Calculated properties

crystal	space group	case	theory	remark	result	measured
AgSe(100) surface	Fm-3m, No. 225	-	r2SCAN meta-GGA	-	surface energy 0.34 J/m²	-
Ca<sub>2</sub>Pd<sub>2</sub>Ag	Immm, No. 71	-	r2SCAN meta-GGA	-	volume 21.8 Å³ per atom	-
α-gallium oxyhydroxide	-	-	r2SCAN meta-GGA	-	calculated band gap 4.32 eV	GaO(OH) (α, orthorhombic, Pnma): optical gap 5.27 eV (direct allowed, sol-gel film on quartz annealed at 300 C, UV-VIS absorption)
PbSnF<sub>8</sub>	Cmmm, No. 65	-	r2SCAN+rVV10	-	density 5.93 g/cm³; energy above competing phases 14 meV/atom; cohesive energy 3.74 eV/atom	-
GaAs doped to 10^20.21 cm⁻³ with zinc, grown at 1000 °C in 10^−1 bar of hydrogen with the anion chemical potential a fraction 0.73 of the way from the anion-poor to the anion-rich limit, and subsequently annealed at 475 °C	-	-	HSE (33% exact exchange) with charged-cell correction	-	acceptor level 0.0236 eV	-
TiN electrode on a HfO<sub>2</sub>/SiO<sub>2</sub> bilayer (2.8 nm/0.7 nm) with the oxygen plane missing 3 of its atoms, the contact plane missing 4 and the second plane containing 4 carbon	-	-	DFT (PBE)	-	work of separation 9.09 J/m²	-
Th3Pa	Pm-3m	(110) surface	DFT (PBE)	-	work function 3.16 eV	-
beryllium-doped GaAs containing 45 mol% AlAs, with a dopant concentration of 10^19 cm⁻³, grown at 900 °C and anion share 0.65	-	-	our DFT code (r2SCAN)	-	log10 of the holes per cm³ 19.00; acceptor level 0.0371 eV; supersaturation -0.721 eV	-
YCuTe<sub>2</sub>(0001) surface	P6<sub>3</sub>mc, No. 186	-	r2SCAN+rVV10	may be polar	surface energy 0.42 J/m²	-
SnS grown at 300 °C and anion share 1 with Na and Pb doping concentrations of 10^20 and 10^19.4 cm⁻³	-	-	VASP (PBEsol with hybrid band edges)	-	log10 of the holes per cm³ 20.00; log10 of the compensating charge per cm³ 14.31; log10 of the solubility per cm³ 19.71; supersaturation 0.0873 eV	-
Zn<sub>3</sub>In<sub>2</sub>S<sub>6</sub>	P3m1, No. 156	-	r2SCAN meta-GGA	-	formation energy -0.81 eV per atom	-
Ba<sub>4</sub>Al<sub>2</sub>Hf<sub>2</sub>O<sub>11</sub>	Cm, No. 8	-	r2SCAN meta-GGA	-	volume 14.9 Å³ per atom	-
ATO-type SiO2 at 325 K and 2 bar	-	10% CF4 in N2, emptied to 0.02 bar	VASP (rev-vdW-DF2)	-	working capacity 0.398 mmol/g	-
TbPtSn	Pnma	-	r2SCAN meta-GGA	-	formation energy -1.18 eV per atom	-
1T-Gd<sub>2</sub>CCl<sub>2</sub>	-	-	r2SCAN+rVV10	-	formation energy -1.76 eV per atom	-
ZrSn2S6	P-31m	-	r2SCAN+rVV10	-	volume 23.4 Å³ per atom	-
CsSb4O6I	P6/mmm	-	optB86b-vdW	-	formation energy -1.41 eV per atom	-
Y3Ir2PtSn3	P-62m	-	r2SCAN meta-GGA	-	density 10.44 g/cm³; cohesive energy 5.66 eV/atom; states at Fermi level 0.445 per eV per atom	-
Li4TeI2	R-3m	-	r2SCAN+rVV10	without LO-TO splitting	highest zone-center phonon 353 cm⁻¹	-
LiIrAl2	Fm-3m	-	DFT (PBE)	-	magnetic moment 0.00 μB per atom	-
beryllium-doped GaAs containing 30 mol% GaP, with a dopant concentration of 10^16.87 cm⁻³, grown at 720 °C and anion share 0.4	-	-	our DFT code (r2SCAN)	an upper limit	log10 of the compensating charge per cm³ 12	-
Mo<sub>3</sub>Se<sub>2</sub>Br<sub>2</sub>	P-1, No. 2	-	r2SCAN+rVV10	-	density 6.36 g/cm³; energy above competing phases 9 meV/atom; cohesive energy 4.43 eV/atom	-
ThCo<sub>2</sub>P<sub>2</sub>(103) surface	I4/mmm, No. 139	-	r2SCAN meta-GGA	on (103), nearest to Co	energy of CH4's fragments side by side in r2SCAN 1.02 eV	-
Th<sub>3</sub>N<sub>2</sub>S<sub>2</sub>F<sub>2</sub>(001) surface	I-4m2, No. 119	-	HSE06, with the vacuum from r2SCAN+rVV10	-	ionisation energy by HSE06 6.90 eV; electron affinity by HSE06 at the most stable face 4.66 eV	-